Computed values

rhombohedral BiI3 (0001)/rhombohedral Ca2AsI (0001) was studied in r2SCAN+rVV10, where its work of separation equals 0.128 J m⁻², its shortest interatomic distance across the interface equals 4.02 Å and its interface dipole Δ equals 0.0585 eV.
Hf on Ga2AsP(001) was studied in DFT (r2SCAN), where its interface energy per unit area equals -0.979 J m⁻².
Within r2SCAN+rVV10, bct In (101)/tetragonal Nb5Ge3 (101) is found to have a work of separation of 2.37 J m⁻², a shortest interatomic distance across the interface of 2.82 Å and a ΔΦ (film relative to the substrate) of 0.213 eV.
Within r2SCAN+rVV10, cubic Ca (110)/rhombohedral Ti2O3 (01-12), fit 2 is found to have a work of separation of 1.56 J m⁻², a shortest interatomic distance across the interface of 2.19 Å and a ΔΦ (film relative to the substrate) of 0.0354 eV.
Within r2SCAN+rVV10, P63mc PbI2(0001) [4H polytype] on R-3m RbLuS2(10-14), fit 2 is found to have a work of separation of 0.230 J m⁻², a shortest interatomic distance across the interface of 3.55 Å and an interface dipole Δ of 0.0559 eV.
Within r2SCAN+rVV10 with HSE06 band edges, the trigonal BaSb2O6 (10-12)/tetragonal AgTcO4 (001) interface is found to have a valence band offset ΔE_v (positive if lower in the substrate) of -0.611 eV and a conduction band offset ΔE_c (positive if lower in the substrate) of 1.74 eV.
Within r2SCAN+rVV10, P-3m1 Co2AlSi2(0001) on P63mc AlN(10-10) (remark: this method failed a lab check: work of separation) is found to have a work of separation of 1.95 J m⁻².
Within r2SCAN+rVV10 with HSE06 band edges, the hexagonal ZnO (10-10)/λ-NdBO3 (101) interface (remark: 4f levels left out) is found to have a valence band offset ΔE_v (positive if lower in the substrate) of 0.390 eV and a conduction band offset ΔE_c (positive if lower in the substrate) of -3.51 eV.
Pnma SnS(100) on F-43m BP(110) was studied in r2SCAN+rVV10 with HSE06 band edges, where its valence band offset ΔE_v (positive if lower in the substrate) equals -0.265 eV and its conduction band offset ΔE_c (positive if lower in the substrate) equals -0.986 eV.
Within r2SCAN+rVV10 with HSE06 band edges, P-3m1 MgBr2(0001) on R-3m CsICl2(12-32) is found to have a valence band offset ΔE_v (positive if lower in the substrate) of -1.42 eV and a conduction band offset ΔE_c (positive if lower in the substrate) of 0.830 eV.
the t-ZrO2 (101)/hexagonal GaS (0001) interface was studied in r2SCAN+rVV10 with HSE06 band edges, where its valence band offset ΔE_v (positive if lower in the substrate) equals -1.60 eV and its conduction band offset ΔE_c (positive if lower in the substrate) equals 1.81 eV.
a Mg/Ge (001) Schottky contact was studied in DFT (r2SCAN), where its interface energy per unit area equals 0.160 J m⁻².
Within r2SCAN+rVV10, cubic CaTe (100)/trigonal CaMg2As2 (0001) is found to have a work of separation of 0.486 J m⁻², a shortest interatomic distance across the interface of 2.94 Å and an interface dipole Δ of 0.0367 eV.
Within r2SCAN+rVV10, P-3m1 MgI2(0001) on Immm CsS(101) is found to have a work of separation of 0.149 J m⁻², a shortest interatomic distance across the interface of 3.89 Å and an interface dipole Δ of 0.399 eV.
cubic ErAuSn (100)/NaCl-type HoN (100) was studied in r2SCAN+rVV10, where its work of separation equals 0.884 J m⁻², its shortest interatomic distance across the interface equals 2.23 Å and its interface dipole Δ equals 0.911 eV.
Within r2SCAN+rVV10 with HSE06 band edges, the cubic NaCl (100)/tetragonal AcOBr (001) interface is found to have a valence band offset ΔE_v (positive if lower in the substrate) of -0.369 eV and a conduction band offset ΔE_c (positive if lower in the substrate) of 1.13 eV.
trigonal MgBr2 (0001)/rhombohedral B (10-11) was studied in r2SCAN+rVV10, where its work of separation equals 0.259 J m⁻², its shortest interatomic distance across the interface equals 3.18 Å and its interface dipole Δ equals -0.417 eV.
Within r2SCAN+rVV10, cubic NaF (100)/tetragonal HgCdTe2 (100) [zincblende (110)], fit 3 is found to have a work of separation of 0.153 J m⁻², a shortest interatomic distance across the interface of 2.38 Å and an interface dipole Δ of -1.39 eV.
Al1 Hf1 Os1 Sc1 (space group F-43m) was studied in DFT (r2SCAN), where its mean atomic volume equals 17.7 Å³ per atom.
Within DFT (r2SCAN), the (101) surface of CuInTiTe3 (space group P21/m) is found to have a specific surface energy of 0.22 J m⁻².
Within r2SCAN+rVV10, hexagonal MoP (10-10)/tetragonal BaHI (001) (remark: this method failed a lab check: work of separation) is found to have a work of separation of 0.263 J m⁻².
rhombohedral perovskite LaCuO3 (10-14)/cubic AlP (110) was studied in r2SCAN+rVV10, where its shortest interatomic distance across the interface equals 1.63 Å and its interface dipole Δ equals 0.960 eV.
Within r2SCAN+rVV10, scheelite-type CaWO4 (001)/SiO2 (001) (P43212) is found to have a shortest interatomic distance across the interface of 1.62 Å.
Within r2SCAN+rVV10, cubic Fe (110)/rhombohedral B6P (0001), fit 3 is found to have a shortest interatomic distance across the interface of 2.00 Å and an interface dipole Δ of 0.0877 eV.